ordered AlP₀.₅Sb₀.₅ (R3m), (11-20)-oriented surface, slab thickness = 10.3 Å by GGA-PBEsol → ionization potential 4.98 eV
magnesium oxide MgO, (110)-oriented surface, slab thickness = 6.0 Å by GGA-PBEsol → ionization potential 4.76 eV [measured: MgO (Fm-3m): ionisation energy 6.7 eV (MIES)]
half-Heusler SnNiHf, (110)-oriented surface, slab thickness = 4.3 Å by GGA-PBE → ionization potential 4.09 eV
WSSe, neutral point defect Va_W in a sheet, periodic cell with 36 atoms by GGA-PBE (remark: doubtful) → ionization potential 4.93 eV
PbF2 (P41212), (001) surface, 6.0 Å film by optB86b-vdW → ionization potential 6.15 eV
scandium gallium aluminum nitride ScGaAlN₃ (Imm2), (010)-oriented surface, slab thickness = 8.7 Å by r²SCAN → ionization potential 4.61 eV
zinc tungsten oxide ZnWO₄ (P2/c), (001)-oriented surface, slab thickness = 10.0 Å by GGA-PBE → ionization potential 7.74 eV
WSeTe (P-3m1), atomically thin sheet, thickness of 4 layers by rev-vdW-DF2 → ionization potential 3.80 eV
tantalum iridium telluride TaIrTe₄, atomically thin sheet by HSE → ionization potential 4.62 eV
HgCdSSe (R3m), (11-20)-oriented surface, slab thickness = 6.5 Å by GGA-PBE → ionization potential 5.61 eV
ordered W₀.₅Mo₀.₅Te₂ (Cm), atomically thin sheet, thickness of 4 layers by r²SCAN+rVV10 (remark: doubtful) → ionization potential 4.99 eV
Cd₂SbPS₆ (Cm), atomically thin sheet, thickness of 2 layers by PBE+D3(BJ) (remark: doubtful) → ionization potential 5.95 eV
PtP₂SnSe₆ (C2), atomically thin sheet, thickness of 2 layers by HSE06@PBE → ionization potential 5.78 eV
o-HfO₂ (Pca2₁), (100)-oriented surface, slab thickness = 7.8 Å by HSE06@PBE → ionization potential 8.45 eV
scandium indium nitride Sc₅InN₆ (C2/m), (100)-oriented surface, slab thickness = 6.8 Å by HSE → ionization potential 4.29 eV
In3AlGaN2As3 (Cm), (010) surface, 3.9 Å film by HSE03 → ionization potential 5.81 eV